rev-vdW-DF2//r2SCAN+rVV10 gives the etch step (*Si)2(*SiH)SiF + HF(g) + H2O(g) → (*Si)2SiF2 + *SiH2 + H2O(g) (HF breaking the Si-Si dimer bond, with H2O as the proton's relay) on Si(100)-(2×1):H with one H on each dimer atom (1.18 nm² cell) (remark: r2SCAN+rVV10 missed its lab check on barriers) an energy barrier from the adsorbed state of 1.04 eV, an energy of the transition state relative to the isolated reactants of 0.29 eV and an activation energy of the reverse reaction, measured from the adsorbed products of 1.92 eV.
r2SCAN+rVV10 gives the reaction N-H* + MoO2(acac)2 → N-MoO2(acac)* + Hacac (MoO2(acac)2 = bis(acetylacetonato)dioxomolybdenum) at a full inhibitor layer of acetic acid (bound by AcOH + NH2* → C2H3O2* + NH3; 4.3 per nm²), less one molecule per cell, on a-Si3N4 slab terminated by NH2 (4.3 nm⁻²) and NH (4.3 nm⁻²) (1.16 nm² cell) (remark: not checked against measurements; crowded by its periodic images; its edge-sharing tetrahedra may be unusually reactive; one patch of a glass that a learned potential made; the slab has a lower form) a reaction barrier from the adsorbed state of 1.42 eV.
HSE06-D3(BJ)//r2SCAN+rVV10 gives the reaction O-Mo(NtBu)2(NMe2)* + H2O + H2O → O-Mo(NtBu)2(OH)* + HNMe2 + H2O (co-reactant's ligand exchange; following O-H* + Mo(NtBu)2(NMe2)2 → O-Mo(NtBu)2(NMe2)* + HNMe2; the grafted Mo is bonded to one O of the surface) on α-cristobalite SiO2(101) terminated by 4.9 non-geminal single silanol groups per nm² (1.63 nm² cell) (remark: r2SCAN+rVV10 missed its lab check on barriers) an energy barrier measured from the adsorbed state of 0.06 eV, an apparent activation energy (TS relative to the separated reactants) of -0.55 eV, a reverse reaction barrier relative to the adsorbed product state of 0.72 eV and an overall energy barrier including desorption (largest rise from any state to a later one) of 1.53 eV.
optB88-vdW//r2SCAN+rVV10 gives the reaction Ge-H* + Hf(NMe2)4 → Ge-Hf(NMe2)3* + HNMe2 (Hf(NMe2)4 = tetrakis(dimethylamido)hafnium) on H-covered Si0.5Ge0.5(100)-(2×1) in which both atoms of every dimer carry one H each (1.22 nm² cell) (remark: r2SCAN+rVV10 missed its lab check on barriers; one random arrangement of the alloy) a reaction barrier from the adsorbed state of 0.29 eV and an apparent barrier (transition state vs. separated reactants) of -0.58 eV.